DFT results

Zn₂Be₂STe₃ (Pmm2) / GGA-PBEsol / wavenumber of the lowest-lying optical phonon at the Brillouin zone centre (negative if imaginary) 47.91 1/cm / mean clamped-ion dielectric constant 7.788 / average κL at 300 K 11.34 W/m-K / directionally averaged lattice thermal conductivity at 300 K without isotope scattering 11.99 W/m-K / n∞ (orientational average) 2.791
beta-TiAl₂O₅, (100) plane strained biaxially by +1.5% / r2SCAN meta-GGA / longest O bond length in the first coordination shell 2.176 Å / lattice strain perpendicular to the (100) planes -1.250 %
Ru₃Ag₂Co₃ (P3m1), using the Co₃Ag₂Cu₃ cell parameters / r2SCAN meta-GGA / electronic DOS in a window of about ±0.2 eV centered on the Fermi energy 0.835 states/eV per atom / spin polarization near the Fermi level 0.25 % / highest spin magnetic moment among all atomic sites 2.047 μB
Rb₂AsBr₅ (I4mm) / BLYP / C33 10.97 GPa / C44 3.38 GPa / maximum zone-centre phonon frequency ω_max of the modelled cell 248.2 1/cm / νH 0.279 / polycrystalline P-wave velocity 1.923 km s⁻¹ / shear sound speed (polycrystalline) 1.066 km s⁻¹
Ga₂ZrSi (P4/mmm) / HSE06 hybrid DFT / volume 16.7 Å³ per atom
Al₃IrCa₃Si₂ (P6̄2m) / r2SCAN meta-GGA / ρph(300 K) in the ab plane 45.58 μΩ-cm / 300 K lattice-scattering resistivity along c 90.56 μΩ-cm / λep 0.693 / electronic mean free path at T = 300 K 3.771 nm
CdMgO₂ (R3m) / AFQMC / cohesive energy of the solid 4.051 eV/atom
LaCuSnS3 (P21/m) / GGA-PBEsol / heat of formation -1.11 eV/atom